crystal; system; functional; remark; energy relative to the adsorbed state Cl* [eV]
interstitial chlorine just below the aluminum-terminated (100) surface of NiAl; 1.5 Cl atoms/nm², most stable site 2.15 to 4.3 Å deep; BEEF-vdW on rescaled rev-vdW-DF2 geometries; "the same calculation in rev-vdW-DF2 missed its lab check on pure metals; a host atom moved far off its site; metastable, as a structure with a displaced host atom lies over 1 eV lower"; 7.54